First-principles data

crystal  functional  remark  thermochemical threshold E_th(0 K) [eV]
the gas-phase ion-pair formation e⁻ + TiFCl3 → TiCl3⁺ + F⁻ + e⁻  CCSD(T)//ωB97X-D3(BJ)  not checked against measurements; some of this molecule's thresholds have a large triples correction  11.10